Calculated properties

With GW (G0W0 from PBE), we obtain for rhombohedral KNbO3 a computed smallest direct gap of 4.810 eV.